Computed values

r2SCAN run on Cu5Te2Se2 (C2/m) finished: visible transmittance T_vis at a film thickness of 10 nm = 74 %, width of the hyperbolic region = 0.09 eV, avg. Im ε_inter for λ from 800 to 2500 nm = 22